Relaxed structures from a DFT study of an O vacancy near the interface of HfO2 on Si(001)

They can include metastable forms and reference structures, such as a clean host or a free molecule. Learned potentials proposed many of the starting structures, and made any amorphous part.

A reaction's end (H6Hf39O89Si104, charge +2), relaxed in r2SCAN:
238
Lattice="10.8885 0 0 0 10.8885 0 -0.3885 -0.5417 31.6355" pbc="T T T"
O 1.318 9.353 0.139
O 1.21 4.158 0.234
Si 7.631 8.356 0.379
Si 0.152 10.483 0.415
Si 5.339 10.676 0.418
Si 2.402 3.063 0.545
Si 10.876 5.181 0.648
Si 7.433 3.17 0.717
Si 5.817 4.965 0.726
Si 2.374 8.216 0.676
Si 1.23 1.313 1.683
Si 9.313 9.47 1.684
Si 6.523 1.321 1.813
Si 9.304 4.013 1.906
Si 3.965 4.102 1.926
Si 6.689 6.784 1.895
Si 3.913 9.486 1.876
Si 1.133 6.743 1.964
Si 8.003 -0.024 3.096
Si 10.722 2.602 3.143
Si 2.55 0.014 3.173
Si 5.28 8.12 3.224
Si 10.621 8.149 3.193
Si 5.216 2.649 3.267
Si 2.582 5.443 3.269
Si 8.056 5.462 3.282
Si 9.347 1.3 4.53
Si 1.188 4.017 4.527
Si 1.152 9.522 4.51
Si 6.662 9.516 4.521
Si 3.875 1.315 4.622
Si 6.628 4.057 4.557
Si 3.91 6.804 4.619
Si 9.38 6.801 4.646
Si 5.292 -0.038 5.914
Si 10.698 -0.035 5.912
Si 2.527 2.698 5.946
Si 8.005 2.69 5.895
Si 5.273 5.415 5.939
Si 10.759 5.404 5.923
Si 2.518 8.173 5.911
Si 7.988 8.17 5.935
Si 1.162 1.334 7.279
Si 6.642 1.338 7.281
Si 3.905 4.061 7.303
Si 9.367 4.055 7.257
Si 1.205 6.781 7.299
Si 6.634 6.798 7.279
Si 3.908 9.507 7.266
Si 9.354 9.508 7.305
Si 2.551 -0.015 8.612
Si 10.715 2.71 8.636
Si 8.017 5.435 8.604
Si 5.257 8.143 8.631
Si 7.996 -0.015 8.662
Si 5.281 2.699 8.651
Si 2.564 5.431 8.675
Si 10.717 8.14 8.654
Si 3.888 1.337 9.994
Si 9.367 1.363 10.004
Si 1.185 4.058 10.019
Si 6.662 4.098 9.973
Si 3.94 6.789 10.031
Si 9.36 6.765 10.009
Si 1.217 9.511 9.987
Si 6.604 9.504 10.002
Si -0.125 0.011 11.332
Si 8.027 2.766 11.338
Si 7.95 8.104 11.338
Si 5.233 -0.018 11.36
Si 2.55 2.697 11.381
Si 5.311 5.418 11.378
Si 10.732 5.425 11.391
Si 2.573 8.162 11.365
Si 6.582 1.446 12.612
Si 9.354 9.507 12.568
Si 3.938 4.052 12.722
Si 1.252 6.775 12.724
Si 1.201 1.351 12.782
Si 9.377 4.081 12.782
Si 6.634 6.761 12.798
Si 3.896 9.511 12.775
Si 7.982 0.055 13.788
Si 10.698 8.167 13.935
Si 5.281 2.721 14.124
Si 2.654 5.419 14.115
Si 5.235 8.123 14.138
Si 2.558 0.001 14.172
Si -0.11 2.757 14.163
Si 8.014 5.402 14.184
Si 6.692 9.631 15.176
Si 9.252 1.329 15.26
Si 9.492 6.785 15.398
Si 1.141 9.443 15.39
Si 3.97 1.331 15.562
Si 1.321 4.094 15.561
Si 6.611 4.064 15.583
Si 3.942 6.764 15.629
Si 8.154 8.372 16.411
Si 10.366 -0.253 16.511
Si 2 7.66 16.64
Si 7.711 2.325 16.725
Si 0.361 5.903 16.719
Si 5.557 0.041 16.769
Si 2.961 2.983 16.927
Si 5.166 5.256 17.085
O 9.224 9.516 17.192
O 6.611 1.207 17.367
O 7.056 7.705 17.373
O 4.047 4.087 17.572
H 8.409 2.861 17.929
O 10.635 0.479 17.98
H 2.156 8.138 18.036
O 5.003 9.978 18.037
O 0.013 5.478 18.251
O 2.542 2.314 18.4
O 5.77 5.818 18.522
H 6.271 2.635 18.923
Hf 5.997 7.998 19.022
Hf 9.277 10.239 19.242
Hf 1.01 1.403 19.431
O 7.682 9.092 19.451
O 1.667 10.296 19.516
O 3.871 7.814 19.564
O 5.926 3.089 19.706
Hf 3.62 9.82 19.675
O 10.627 2.873 19.805
O 8.123 0.904 19.855
Hf 10.128 4.886 19.95
O 8.603 6.211 19.863
H 4.495 0.94 20.011
Hf 3.848 3.19 20.229
O 10.112 8.763 20.277
Hf 6.847 5.051 20.419
O 2.438 4.547 20.494
O 8.47 3.788 20.567
O 6.535 7.141 20.744
O 5.391 9.578 20.659
O 10.504 0.408 20.754
Hf 6.424 0.478 20.898
O 2.174 1.941 21.025
O 4.809 4.986 20.995
Hf 3.275 6.554 21.152
Hf 8.418 7.868 21.187
Hf 9.194 2.039 21.346
O 0.33 5.3 21.548
Hf 0.836 9.594 21.48
O 1.518 7.657 21.577
O 2.947 10.083 21.593
O 7.54 9.941 21.904
O 7.279 1.875 22.125
O 4.142 2.806 22.202
Hf 1.592 3.808 22.326
O 4.39 7.561 22.349
O 9.126 6.361 22.428
O 6.891 4.977 22.451
O -0.265 2.825 22.566
O 5.234 0.359 22.659
Hf 3.204 0.831 22.779
O 10.134 8.745 22.811
O 3.024 5.366 22.924
Hf 5.622 9.003 22.868
Hf 0.151 6.776 23.031
O 1.076 -0.242 23.236
Hf 5.039 4.503 23.228
O 7.408 7.98 23.236
O 9.193 0.747 23.395
O 2.019 2.254 23.646
Hf 8.588 9.744 23.787
Hf 7.841 5.994 24.04
Hf 0.186 1.452 24.101
Hf 6.797 1.478 24.104
O 0.854 5.023 24.052
O 6.088 3.263 24.338
O 1.643 7.708 24.343
O 3.301 -0.27 24.506
O 5.741 5.991 24.513
O 6.669 10.335 24.481
O 9.941 6.654 24.846
O 4.933 8.574 24.783
Hf 2.629 5.959 24.973
O 3.703 4.21 25.099
O 8.551 4.422 25.215
Hf 1.662 9.541 25.321
O 0.261 2.843 25.536
O 5.115 1.366 25.569
O 8.9 9.617 25.724
O 0.718 0.378 25.784
O 7.998 1.504 25.761
Hf 10.521 4.786 25.789
O 7.66 7.07 25.825
Hf 4.785 10.292 25.937
Hf 5.685 7.238 26.141
Hf 4.358 2.975 26.483
O 1.421 5.648 26.549
O 3.665 6.819 26.488
Hf 9.425 7.753 26.61
O 0.362 8.677 26.737
O 3.06 9.488 26.804
Hf 7.798 3.276 26.861
O 5.941 4.17 26.893
O 6.216 9.179 27.054
Hf 8.017 -0.148 27.346
O 9.783 3.376 27.347
Hf 0.48 1.814 27.379
O 2.494 2.691 27.375
O 9.89 5.974 27.513
O 4.499 0.326 27.942
O 9.821 0.493 27.877
O 7.095 1.678 28.019
O 6.137 6.713 28.119
Hf 2.364 6.674 28.153
O 8.91 8.896 28.227
O 1.436 0.216 28.545
O 7.833 4.3 28.742
O 3.684 5.262 28.671
Hf -0.067 9.722 28.74
O 4.745 2.933 28.771
Hf 5.863 4.87 28.902
Hf 3.128 9.933 28.857
Hf 10.088 4.614 29.041
O 1.635 8.472 29.015
O 0.517 2.966 29.103
O 6.928 -0.467 29.194
Hf 2.486 3.62 29.198
O 1.203 5.371 29.18
O 4.333 8.373 29.188
Hf 6.331 8.458 29.216
Hf 5.648 1.155 29.31
O 7.478 7.33 30.48
O 10.202 10.27 30.53
O 4.398 -0.097 30.607
O 2.784 2.399 30.743
O 5.353 4.863 30.799
H 7.224 2.297 30.857
O 9.773 5.125 30.914
H 2.638 7.001 31.15
O 6.058 8.98 31.535

A reaction's end (H6Hf39O89Si104, charge +2), relaxed in r2SCAN:
238
Lattice="10.8885 0 0 0 10.8885 0 -0.3885 -0.5417 31.6355" pbc="T T T"
O 1.309 9.35 0.133
O 1.215 4.179 0.223
Si 7.632 8.362 0.379
Si 0.143 10.479 0.413
Si 5.34 10.687 0.405
Si 2.386 3.062 0.554
Si 10.865 5.185 0.636
Si 7.429 3.171 0.717
Si 5.817 4.97 0.725
Si 2.37 8.217 0.669
Si 1.217 1.31 1.686
Si 9.31 9.468 1.69
Si 6.522 1.321 1.813
Si 9.303 4.012 1.903
Si 3.962 4.1 1.922
Si 6.687 6.787 1.895
Si 3.913 9.488 1.863
Si 1.127 6.743 1.957
Si 7.998 -0.025 3.099
Si 10.713 2.599 3.147
Si 2.547 0.011 3.168
Si 5.273 8.121 3.221
Si 10.619 8.146 3.195
Si 5.213 2.648 3.266
Si 2.575 5.441 3.263
Si 8.054 5.46 3.281
Si 9.343 1.295 4.535
Si 1.185 4.012 4.526
Si 1.152 9.517 4.51
Si 6.657 9.511 4.521
Si 3.873 1.31 4.619
Si 6.627 4.053 4.559
Si 3.905 6.799 4.615
Si 9.379 6.795 4.648
Si 5.288 -0.046 5.915
Si 10.695 -0.043 5.914
Si 2.524 2.69 5.944
Si 8.001 2.683 5.9
Si 5.268 5.409 5.938
Si 10.756 5.395 5.926
Si 2.515 8.165 5.913
Si 7.983 8.162 5.936
Si 1.16 1.325 7.28
Si 6.64 1.327 7.284
Si 3.902 4.05 7.304
Si 9.366 4.045 7.262
Si 1.203 6.77 7.301
Si 6.63 6.789 7.281
Si 3.907 9.496 7.267
Si 9.351 9.498 7.307
Si 2.549 -0.026 8.613
Si 10.713 2.697 8.64
Si 8.012 5.424 8.606
Si 5.253 8.132 8.636
Si 7.993 -0.028 8.668
Si 5.278 2.685 8.652
Si 2.56 5.417 8.679
Si 10.712 8.127 8.655
Si 3.888 1.321 9.999
Si 9.366 1.347 10.011
Si 1.181 4.042 10.025
Si 6.66 4.08 9.974
Si 3.938 6.772 10.034
Si 9.353 6.754 10.013
Si 1.215 9.497 9.984
Si 6.601 9.491 10.01
Si -0.125 -0.011 11.335
Si 8.024 2.75 11.344
Si 7.943 8.088 11.348
Si 5.231 -0.032 11.372
Si 2.55 2.679 11.385
Si 5.311 5.397 11.379
Si 10.722 5.408 11.393
Si 2.567 8.147 11.362
Si 6.586 1.43 12.626
Si 9.351 9.49 12.575
Si 3.941 4.032 12.726
Si 1.243 6.762 12.717
Si 1.207 1.327 12.783
Si 9.369 4.066 12.792
Si 6.632 6.731 12.807
Si 3.893 9.484 12.779
Si 7.99 0.042 13.804
Si 10.679 8.133 13.94
Si 5.291 2.713 14.141
Si 2.649 5.41 14.098
Si 5.225 8.085 14.142
Si 2.561 -0.027 14.177
Si -0.113 2.731 14.155
Si 8.004 5.378 14.213
Si 6.7 9.582 15.158
Si 9.245 1.338 15.279
Si 9.487 6.756 15.43
Si 1.118 9.412 15.379
Si 1.316 4.086 15.529
Si 4.003 1.296 15.56
Si 6.603 4.052 15.635
Si 3.919 6.73 15.641
Si 8.146 8.347 16.437
Si 10.351 -0.264 16.51
Si 1.976 7.631 16.642
Si 0.365 5.865 16.739
Si 5.619 -0.014 16.773
Si 7.712 2.318 16.782
Si 2.943 2.962 16.871
Si 5.134 5.241 17.136
O 9.201 9.521 17.199
H 2.983 -0.104 17.342
O 6.686 1.121 17.353
O 7.052 7.687 17.409
O 4.055 4.007 17.616
H 2.389 10.403 17.601
O 10.641 0.465 17.982
H 8.426 2.858 17.97
H 2.133 8.094 18.042
O 5.103 9.902 18.038
O 2.439 2.337 18.337
O 0.08 5.436 18.287
O 5.665 5.875 18.574
Hf 5.947 8.044 19.024
Hf 9.237 10.286 19.24
Hf 0.951 1.453 19.442
O 7.676 9.107 19.466
O 3.824 7.936 19.609
O 1.64 10.364 19.631
Hf 3.653 10.026 19.704
O 10.566 2.917 19.767
O 8.68 6.267 19.79
O 8.122 0.966 19.874
O 4.525 1.025 19.977
Hf 3.926 3.067 19.965
O 5.807 3.506 19.953
Hf 10.187 4.939 20.013
O 10.119 8.827 20.257
Hf 6.939 5.094 20.378
O 3.07 4.789 20.508
O 8.529 3.893 20.7
O 6.55 7.145 20.721
O 5.404 9.601 20.71
O 10.475 0.463 20.782
Hf 6.384 0.564 20.857
O 2.134 2.106 20.99
Hf 8.445 7.895 21.148
Hf 3.153 6.766 21.174
Hf 9.198 2.088 21.384
O 0.636 5.317 21.458
Hf 0.804 9.682 21.495
O 1.466 7.751 21.617
O 2.927 10.15 21.656
O 7.556 9.969 21.913
O 7.266 1.942 22.116
O 4.094 2.954 22.223
Hf 1.83 3.806 22.335
O 9.161 6.246 22.345
O 4.426 7.601 22.33
O 6.601 5.077 22.362
O -0.176 2.855 22.54
O 5.287 0.424 22.703
Hf 3.291 0.893 22.764
O 10.081 8.691 22.76
Hf 5.673 9.031 22.833
O 3.154 5.415 22.971
Hf 0.157 6.75 23.027
O 7.449 7.963 23.2
O 0.963 -0.278 23.315
O 9.162 0.817 23.402
Hf 5.035 4.382 23.463
O 2.062 2.245 23.669
Hf 8.623 9.762 23.75
O 0.91 5.036 24.038
Hf 7.806 6.013 24.006
Hf 0.195 1.507 24.098
Hf 6.862 1.456 24.074
O 1.646 7.71 24.345
O 3.293 -0.231 24.472
O 6.32 3.297 24.456
O 6.709 10.332 24.487
O 5.75 5.989 24.578
O 9.945 6.67 24.805
O 4.943 8.605 24.765
Hf 2.655 5.99 24.988
O 3.725 4.169 25.193
O 8.574 4.471 25.176
Hf 1.646 9.587 25.295
O 5.118 1.408 25.518
O 0.287 2.88 25.541
O 8.933 9.642 25.694
O 0.73 0.426 25.804
O 8.043 1.488 25.766
Hf 10.53 4.81 25.773
O 7.666 7.108 25.77
Hf 4.788 10.329 25.896
Hf 5.691 7.293 26.151
O 1.424 5.671 26.546
O 3.673 6.851 26.505
Hf 4.329 2.899 26.621
Hf 9.433 7.783 26.58
O 0.37 8.697 26.725
Hf 7.752 3.294 26.777
O 3.068 9.543 26.776
O 5.886 4.162 26.923
O 6.224 9.23 27.041
Hf 8.013 -0.12 27.313
O 9.74 3.389 27.311
Hf 0.444 1.837 27.391
O 2.446 2.713 27.444
O 9.878 5.995 27.477
O 4.484 0.424 27.907
O 9.809 0.501 27.89
O 7.061 1.707 27.976
O 6.146 6.745 28.113
Hf 2.337 6.684 28.158
O 8.9 8.9 28.203
O 1.421 0.237 28.555
O 7.816 4.329 28.701
O 3.648 5.28 28.708
Hf -0.071 9.736 28.738
O 4.736 2.956 28.82
Hf 3.133 9.97 28.82
Hf 5.85 4.898 28.899
Hf 10.007 4.631 29.015
O 1.652 8.5 29.001
O 0.444 2.999 29.116
O 6.94 -0.431 29.186
O 1.149 5.405 29.176
O 4.367 8.441 29.175
Hf 6.362 8.492 29.215
Hf 5.661 1.18 29.318
Hf 2.406 3.661 29.251
O 7.491 7.344 30.479
O 10.187 10.262 30.529
O 4.41 -0.069 30.597
O 2.749 2.391 30.744
O 5.372 4.885 30.802
H 7.217 2.301 30.852
O 9.746 5.117 30.907
H 2.631 7.002 31.14
O 6.067 8.994 31.525

A reaction's end (H6Hf39O89Si104, charge +2), relaxed in HSE06:
238
Lattice="10.8885 0 0 0 10.8885 0 -0.3885 -0.5417 31.6355" pbc="T T T"
O 1.321 9.359 0.169
O 1.199 4.151 0.269
Si 7.628 8.369 0.401
Si 0.155 10.488 0.427
Si 5.343 10.684 0.435
Si 2.396 3.067 0.57
Si 5.819 4.966 0.747
Si 10.872 5.182 0.663
Si 2.372 8.224 0.709
Si 7.43 3.176 0.759
Si 1.226 1.317 1.703
Si 9.313 9.479 1.7
Si 6.519 1.324 1.842
Si 9.302 4.022 1.93
Si 3.963 4.106 1.944
Si 6.684 6.792 1.91
Si 3.913 9.496 1.897
Si 1.126 6.745 1.983
Si 8.002 -0.019 3.114
Si 2.547 0.022 3.19
Si 10.719 2.607 3.159
Si 5.276 8.126 3.24
Si 10.614 8.154 3.207
Si 5.209 2.652 3.285
Si 2.579 5.448 3.283
Si 8.05 5.471 3.296
Si 9.344 1.306 4.543
Si 1.185 4.021 4.538
Si 1.148 9.525 4.519
Si 6.66 9.52 4.533
Si 3.869 1.321 4.638
Si 6.624 4.063 4.566
Si 3.905 6.81 4.63
Si 9.374 6.808 4.66
Si 5.288 -0.034 5.922
Si 10.694 -0.032 5.92
Si 7.999 2.696 5.902
Si 5.268 5.419 5.946
Si 10.755 5.408 5.93
Si 2.512 8.178 5.919
Si 7.983 8.175 5.946
Si 2.521 2.704 5.957
Si 1.156 1.337 7.284
Si 6.637 1.343 7.285
Si 3.9 4.066 7.309
Si 9.362 4.059 7.26
Si 1.2 6.785 7.303
Si 6.628 6.801 7.284
Si 3.903 9.51 7.269
Si 9.349 9.513 7.311
Si 2.546 -0.013 8.612
Si 10.708 2.713 8.636
Si 8.011 5.438 8.604
Si 5.25 8.146 8.631
Si 7.99 -0.01 8.664
Si 5.276 2.702 8.651
Si 2.559 5.435 8.677
Si 10.711 8.143 8.655
Si 3.882 1.339 9.99
Si 9.361 1.367 10.002
Si 1.178 4.06 10.015
Si 6.657 4.101 9.97
Si 3.934 6.793 10.029
Si 9.354 6.768 10.006
Si 1.211 9.514 9.985
Si 6.598 9.508 9.998
Si -0.132 0.013 11.325
Si 8.021 2.77 11.332
Si 7.942 8.106 11.328
Si 5.227 -0.015 11.354
Si 2.542 2.697 11.371
Si 5.305 5.42 11.37
Si 10.726 5.428 11.384
Si 2.567 8.166 11.359
Si 6.577 1.45 12.602
Si 9.346 9.508 12.556
Si 3.931 4.052 12.706
Si 1.247 6.777 12.713
Si 1.194 1.352 12.772
Si 9.372 4.083 12.773
Si 6.628 6.764 12.786
Si 3.89 9.515 12.766
Si 7.975 0.056 13.775
Si 10.69 8.168 13.918
Si 5.272 2.724 14.108
Si 2.647 5.418 14.095
Si 5.229 8.126 14.122
Si 2.551 0.003 14.16
Si -0.116 2.758 14.15
Si 8.007 5.407 14.169
Si 9.246 1.329 15.244
Si 6.683 9.634 15.163
Si 9.485 6.791 15.38
Si 1.131 9.442 15.371
Si 3.963 1.336 15.544
Si 1.315 4.097 15.54
Si 6.6 4.07 15.561
Si 3.934 6.761 15.6
Si 8.149 8.381 16.396
Si 10.359 -0.252 16.499
Si 1.992 7.653 16.608
Si 7.696 2.327 16.696
Si 0.35 5.9 16.696
Si 5.546 0.046 16.753
Si 2.957 2.991 16.908
Si 5.159 5.265 17.064
O 9.22 9.521 17.18
O 6.599 1.213 17.337
O 7.057 7.727 17.368
O 4.04 4.098 17.537
H 8.389 2.862 17.902
O 10.638 0.471 17.968
H 2.166 8.121 18.004
O 4.994 9.993 18.027
O -0.004 5.474 18.224
O 2.539 2.325 18.381
O 5.76 5.831 18.498
H 6.275 2.653 18.927
Hf 6 8 19.017
Hf 9.283 10.234 19.234
Hf 1.018 1.403 19.419
O 7.69 9.086 19.459
O 1.674 10.302 19.507
O 3.87 7.825 19.56
O 5.92 3.119 19.693
Hf 3.626 9.828 19.672
O 10.632 2.871 19.801
O 8.127 0.891 19.858
Hf 10.132 4.884 19.934
O 8.61 6.207 19.874
H 4.512 0.949 20.016
Hf 3.85 3.2 20.236
O 10.112 8.768 20.282
Hf 6.85 5.054 20.423
O 2.444 4.557 20.503
O 8.475 3.786 20.552
O 5.397 9.577 20.65
O 10.512 0.41 20.738
O 6.54 7.135 20.731
Hf 6.438 0.459 20.91
O 2.185 1.949 21.008
O 4.812 4.991 21
Hf 3.282 6.56 21.155
Hf 8.418 7.866 21.188
Hf 9.201 2.041 21.331
O 0.323 5.298 21.543
Hf 0.837 9.594 21.476
O 1.518 7.657 21.579
O 2.945 10.092 21.583
O 7.541 9.928 21.915
O 7.295 1.859 22.129
O 4.143 2.809 22.201
Hf 1.589 3.814 22.325
O 9.128 6.368 22.439
O 4.391 7.569 22.35
O 6.894 4.976 22.452
O -0.262 2.816 22.56
O 5.236 0.352 22.658
Hf 3.203 0.829 22.776
O 10.14 8.746 22.812
O 3.029 5.37 22.926
Hf 5.624 9 22.881
Hf 0.151 6.776 23.032
O 1.088 -0.238 23.23
Hf 5.042 4.504 23.232
O 7.41 7.976 23.239
O 9.206 0.733 23.406
O 2.019 2.253 23.632
Hf 8.59 9.737 23.791
Hf 7.845 5.989 24.047
Hf 0.191 1.45 24.096
Hf 6.795 1.474 24.109
O 0.86 5.025 24.051
O 6.084 3.255 24.334
O 1.642 7.705 24.348
O 3.311 -0.278 24.502
O 5.754 5.986 24.518
O 6.672 10.333 24.478
O 4.946 8.567 24.793
O 9.945 6.644 24.852
Hf 2.63 5.958 24.973
O 3.712 4.215 25.099
O 8.558 4.417 25.227
Hf 1.67 9.541 25.322
O 0.264 2.836 25.536
O 5.115 1.362 25.579
O 8.896 9.604 25.729
O 0.73 0.378 25.776
O 7.988 1.497 25.769
Hf 10.526 4.779 25.793
O 7.667 7.062 25.831
Hf 4.792 10.286 25.94
Hf 5.695 7.231 26.152
Hf 4.362 2.977 26.484
O 3.669 6.813 26.489
O 1.429 5.644 26.55
Hf 9.436 7.747 26.611
O 0.364 8.683 26.735
O 3.067 9.491 26.802
Hf 7.81 3.267 26.876
O 5.95 4.151 26.908
O 6.218 9.165 27.06
Hf 8.033 -0.158 27.355
Hf 0.493 1.807 27.378
O 2.506 2.684 27.38
O 9.797 3.375 27.351
O 9.904 5.968 27.517
O 9.838 0.484 27.877
O 4.517 0.308 27.951
O 7.12 1.666 28.038
O 6.138 6.702 28.134
Hf 2.372 6.657 28.153
O 8.929 8.894 28.227
O 1.447 0.206 28.545
O 7.841 4.291 28.745
O 3.693 5.245 28.673
Hf -0.055 9.718 28.744
O 4.754 2.916 28.779
Hf 5.867 4.852 28.915
Hf 3.137 9.924 28.852
Hf 10.101 4.608 29.047
O 1.647 8.46 29.005
O 0.529 2.961 29.099
O 6.938 -0.482 29.194
Hf 2.493 3.608 29.207
O 1.218 5.356 29.184
O 4.34 8.373 29.2
Hf 6.332 8.45 29.227
Hf 5.665 1.14 29.313
O 7.475 7.343 30.506
O 10.222 10.266 30.539
O 4.416 -0.092 30.621
O 2.773 2.409 30.768
O 5.366 4.837 30.813
H 7.224 2.3 30.901
O 9.786 5.112 30.92
H 2.637 7.01 31.186
O 6.06 8.989 31.56

A reaction's end (H6Hf39O89Si104, charge +2), relaxed in HSE06:
238
Lattice="10.8885 0 0 0 10.8885 0 -0.3885 -0.5417 31.6355" pbc="T T T"
O 1.313 9.355 0.165
O 1.204 4.17 0.262
Si 7.628 8.372 0.402
Si 0.148 10.483 0.428
Si 5.343 10.693 0.427
Si 2.383 3.066 0.58
Si 5.818 4.968 0.749
Si 10.862 5.185 0.656
Si 2.368 8.223 0.705
Si 7.426 3.175 0.762
Si 1.215 1.313 1.707
Si 9.31 9.476 1.707
Si 6.517 1.322 1.844
Si 9.301 4.02 1.929
Si 3.96 4.102 1.944
Si 6.682 6.793 1.912
Si 3.912 9.497 1.888
Si 1.121 6.744 1.978
Si 7.999 -0.022 3.118
Si 2.545 0.018 3.188
Si 10.712 2.603 3.164
Si 5.271 8.125 3.238
Si 10.613 8.15 3.21
Si 5.207 2.65 3.286
Si 2.573 5.444 3.28
Si 8.049 5.468 3.297
Si 9.34 1.3 4.549
Si 1.183 4.015 4.539
Si 1.149 9.52 4.521
Si 6.657 9.513 4.535
Si 3.868 1.314 4.638
Si 6.623 4.058 4.569
Si 3.901 6.804 4.628
Si 9.374 6.8 4.663
Si 5.286 -0.043 5.924
Si 10.692 -0.04 5.922
Si 7.996 2.688 5.907
Si 5.264 5.412 5.947
Si 10.753 5.398 5.933
Si 2.51 8.169 5.921
Si 7.98 8.166 5.948
Si 2.519 2.695 5.957
Si 1.156 1.327 7.286
Si 6.637 1.33 7.288
Si 9.362 4.048 7.265
Si 3.899 4.054 7.311
Si 1.199 6.773 7.306
Si 6.626 6.791 7.287
Si 3.903 9.498 7.272
Si 9.348 9.502 7.314
Si 2.546 -0.024 8.614
Si 10.707 2.699 8.641
Si 8.009 5.426 8.607
Si 5.249 8.134 8.637
Si 7.989 -0.024 8.669
Si 5.275 2.688 8.653
Si 2.557 5.421 8.681
Si 10.709 8.129 8.657
Si 3.885 1.322 9.995
Si 9.363 1.35 10.01
Si 1.177 4.044 10.021
Si 6.659 4.081 9.971
Si 3.935 6.775 10.033
Si 9.35 6.755 10.01
Si 1.212 9.499 9.982
Si 6.597 9.494 10.006
Si -0.129 -0.009 11.329
Si 8.021 2.753 11.339
Si 7.939 8.089 11.338
Si 5.228 -0.031 11.366
Si 2.545 2.678 11.375
Si 5.308 5.398 11.371
Si 10.719 5.41 11.386
Si 2.564 8.15 11.357
Si 6.582 1.433 12.616
Si 9.345 9.491 12.563
Si 3.937 4.029 12.71
Si 1.24 6.763 12.707
Si 1.203 1.328 12.773
Si 9.367 4.067 12.784
Si 6.63 6.733 12.794
Si 3.89 9.488 12.771
Si 7.985 0.042 13.789
Si 10.676 8.135 13.924
Si -0.115 2.73 14.143
Si 5.285 2.714 14.125
Si 2.646 5.407 14.078
Si 5.223 8.086 14.125
Si 2.556 -0.025 14.165
Si 8.001 5.381 14.197
Si 6.694 9.583 15.144
Si 9.242 1.335 15.261
Si 9.483 6.761 15.409
Si 1.113 9.412 15.362
Si 3.998 1.299 15.545
Si 1.317 4.085 15.51
Si 6.596 4.055 15.611
Si 3.918 6.724 15.609
Si 8.147 8.355 16.42
Si 10.347 -0.266 16.498
Si 1.978 7.623 16.607
Si 7.702 2.317 16.749
Si 0.362 5.865 16.709
Si 5.61 -0.012 16.758
Si 2.947 2.969 16.86
Si 5.133 5.247 17.112
O 9.199 9.524 17.187
H 2.96 -0.116 17.289
O 6.677 1.126 17.319
O 7.058 7.71 17.401
O 4.054 4.019 17.587
H 2.372 10.384 17.556
H 8.413 2.853 17.939
O 10.642 0.457 17.97
H 2.156 8.075 18.008
O 5.098 9.916 18.032
O 2.449 2.346 18.328
O 0.069 5.435 18.252
O 5.669 5.888 18.541
Hf 5.952 8.048 19.016
Hf 9.24 10.282 19.233
Hf 0.958 1.451 19.425
O 7.682 9.103 19.475
O 3.826 7.951 19.606
O 1.652 10.37 19.622
Hf 3.665 10.038 19.709
O 10.568 2.91 19.754
O 8.696 6.267 19.807
O 8.123 0.952 19.877
O 4.535 1.035 19.994
Hf 3.919 3.075 19.979
O 5.79 3.538 19.963
Hf 10.196 4.933 19.985
O 10.116 8.835 20.264
Hf 6.95 5.096 20.383
O 3.06 4.8 20.512
O 8.54 3.892 20.684
O 6.555 7.138 20.705
O 5.408 9.604 20.713
O 10.484 0.465 20.765
Hf 6.39 0.558 20.872
O 2.13 2.119 20.975
Hf 3.156 6.777 21.172
Hf 8.443 7.896 21.152
Hf 9.206 2.089 21.369
O 0.616 5.313 21.456
Hf 0.803 9.684 21.491
O 1.462 7.751 21.617
O 2.924 10.159 21.652
O 7.55 9.964 21.928
O 7.285 1.931 22.122
O 4.075 2.965 22.22
Hf 1.824 3.81 22.331
O 4.429 7.605 22.328
O 6.61 5.081 22.365
O 9.153 6.26 22.366
O -0.177 2.845 22.536
O 5.287 0.431 22.71
Hf 3.288 0.893 22.769
O 10.082 8.696 22.763
Hf 5.671 9.034 22.846
O 3.147 5.425 22.97
Hf 0.151 6.752 23.029
O 7.443 7.964 23.205
O 0.973 -0.275 23.311
O 9.169 0.805 23.417
Hf 5.033 4.398 23.455
O 2.057 2.246 23.659
Hf 8.617 9.756 23.759
O 0.908 5.04 24.039
Hf 7.81 6.012 24.019
Hf 0.196 1.504 24.096
Hf 6.862 1.456 24.083
O 1.64 7.71 24.348
O 6.29 3.287 24.436
O 3.302 -0.235 24.475
O 6.705 10.332 24.488
O 5.76 5.986 24.584
O 9.943 6.66 24.813
O 4.952 8.599 24.777
Hf 2.647 5.992 24.988
O 3.729 4.181 25.188
O 8.571 4.462 25.195
Hf 1.651 9.589 25.296
O 5.119 1.404 25.542
O 0.282 2.873 25.543
O 8.922 9.63 25.703
O 0.739 0.428 25.799
O 8.028 1.485 25.782
Hf 10.53 4.805 25.78
O 7.67 7.103 25.781
Hf 4.794 10.323 25.905
Hf 5.697 7.284 26.163
O 1.427 5.67 26.549
O 3.672 6.845 26.506
Hf 4.335 2.912 26.613
Hf 9.44 7.779 26.585
O 0.368 8.707 26.721
Hf 7.77 3.286 26.811
O 3.071 9.544 26.776
O 5.904 4.148 26.936
O 6.222 9.213 27.051
Hf 8.026 -0.129 27.329
O 9.759 3.393 27.323
Hf 0.459 1.831 27.391
O 2.459 2.705 27.445
O 9.89 5.992 27.486
O 4.502 0.393 27.923
O 9.825 0.495 27.892
O 7.091 1.696 28.008
O 6.143 6.733 28.13
Hf 2.348 6.67 28.159
O 8.92 8.901 28.207
O 1.431 0.227 28.557
O 7.826 4.321 28.713
O 3.659 5.262 28.707
Hf -0.061 9.733 28.744
O 4.744 2.937 28.819
Hf 3.138 9.959 28.819
Hf 5.854 4.881 28.915
Hf 10.028 4.628 29.027
O 1.658 8.487 28.992
O 0.462 2.993 29.115
O 6.945 -0.449 29.189
O 1.168 5.39 29.183
O 4.364 8.434 29.19
Hf 6.353 8.482 29.23
Hf 5.673 1.163 29.324
Hf 2.419 3.647 29.257
O 7.482 7.354 30.505
O 10.209 10.258 30.54
O 4.427 -0.066 30.616
O 2.743 2.403 30.771
O 5.379 4.855 30.818
H 7.215 2.301 30.899
O 9.762 5.108 30.917
H 2.63 7.011 31.177
O 6.066 9 31.553
